Simulation summary

At the ωB97M-V//r²SCAN+rVV10 level, the reaction HfBr2* + F* + HBr(g) → HfBr3* + HF(g) at a top Hf atom (originally bonded to already come out onto the surface, 6.3 Å from its site, and has 6 F) on F-terminated m-HfO2(-111) (18.3 F nm⁻²) (on a reconstructed surface, cell area 1.31 nm²) (remark: not checked against measurements; the surface has many rebuilt forms, and lower ones may exist; the surface is metastable, as it has a lower form) shows a ligand uptake energy (negative = exothermic) of 0.27 eV. According to r²SCAN+rVV10, single Ga atom on freestanding pristine monolayer 1T-PtSe2 (remark: not checked against measurements) has a through-sheet diffusion barrier from the deepest site of 2.49 eV. At the B2GP-PLYP-D3(BJ)//ωB97X-D3(BJ) level, the gas-phase dissociative electron attachment e⁻ + Ir(Me-amd)(C2H4) → Ir(Me-amd)⁻ (rearranged) + C2H4 (Me-amd: N,N'-dimethylacetamidinato) (remark: not checked against measurements; includes a large, rough spin-orbit shift; spin-contaminated) shows a minimum energy thermochemically required for the reaction at 0 K of 2.05 eV. According to r²SCAN ΔSCF on r²SCAN+rVV10 geometries, a C atom (bonded to 3 F and C; C-F 1.34 to 1.36 Å, C-C 1.51 Å) of intact adsorbed hexafluoroacetylacetone (enol) on clean Mo(110) (0.89 nm⁻² coverage) (remark: not checked against measurements) has a core-level C 1s binding-energy shift (relative to C bonded to 3 F and C in gaseous Hhfac, 1.32, 1.34, 1.35 and 1.54 Å from its heavy neighbours, after adding the adsorbate-free surface's work function) of -2.55 eV, an initial-state part of the C 1s shift (relative to C bonded to 3 F and C in gaseous Hhfac, 1.32, 1.34, 1.35 and 1.54 Å from its heavy neighbours, after adding the adsorbate-free surface's work function) of -0.28 eV and a final-state (screening) part of the C 1s shift (relative to C bonded to 3 F and C in gaseous Hhfac, 1.32, 1.34, 1.35 and 1.54 Å from its heavy neighbours, after adding the adsorbate-free surface's work function) of -2.27 eV. At the DFT (PBEsol) level, substitutional Si (Nb site) at the 1/2⟨111⟩ dislocation of edge character in Nb (Im-3m) (b = 1/2⟨111⟩, line direction ⟨112⟩, slip plane (110), defect spacing of 8.0 Å along the line) shows a d_NN(Si) at the dislocation core of 2.55 Å, a Löwdin atomic charge of Si at the dislocation core of -0.32 e, a distance from the dislocation core center to the most stable site of 2.1 Å and an excess Voronoi volume of the lowest-energy site, evaluated in the undecorated dislocation core of -3.1 %. At the binary-encounter-Bethe (BEB) theory on Hartree-Fock orbitals with an ωB97M-V threshold level, gaseous CrOF4 (name: tetrafluorooxochromium) (remark: not checked against measurements; its ionization threshold is unsure; Hartree-Fock's electronic state may differ from DFT's) shows a peak total electron-impact ionisation cross-section of 7.73 Å² and a peak position of the electron-impact ionization cross section of 126 eV. At the DD-r²SCAN + one-dimensional multiphonon theory with HSE06 coupling level, a C_N center in β-Si3N4 (N site type: 3 × Si at mean 1.73 Å, spin polarization 1 μB at q = 0 and 0 μB at q = -1, metastable minimum used for q = -1) (remark: other routes probably dominate; such values missed their lab check badly, and real capture can be far faster) shows a direct nonradiative multiphonon hole capture cross section at room temperature, initial charge state -1 of 1.3e-21 cm². At the HSE06 hybrid DFT level, a Co_i center in h-BN (P6_3/mmc) (remark: a lower state may be missing; this method missed its lab check) shows a q_min (lowest stable charge state) of -1 e.